Calculated properties

Task: estimate the HISS result for rhombohedral Zn2Zr3Y2 (R3m) (on the lattice of La2Zr3Zn2).
Answer: computed electronic band gap 0.0 eV

Q: What does DFT (PBEsol) give for hexagonal AlGa2P3 (P63mc)?
A: The computed electronic band gap is 1.3 eV.

Task: estimate the HSE06@PBE result for chalcopyrite NaPN2 (I-42d).
Answer: computed electronic band gap 6.2 eV

Q: What does HLE17 give for ZnSe (P42/mnm)?
A: The computed electronic band gap is 2.4 eV.
As measured, ZnSe (zincblende, F-43m) has a band gap of 2.82 eV (0 K).